Calculations on the reaction SiH2I2* → SiH2I* + I* on Si-terminated ZrSi2(021) (axes c < a < b) with optB88-vdW//rev-vdW-DF2 (remark: not checked against measurements) yield a reaction energy at infinite separation of the adsorbed species of -1.73 eV.